Calculated properties

Within GGA-PBE, strontium diboride (SrB2) (P6/mmm, No. 191) is found to have a calculated band gap of 0.00 eV. Within PET-OMAD-S+D3(BJ) (machine-learned potential), zinc telluride (ZnTe) (under uniaxial strain of +1% in the [111] direction) is found to have an energy relative to the unstrained cell of 0.700 meV/atom and a uniaxial stress, positive in tension of 0.823 GPa.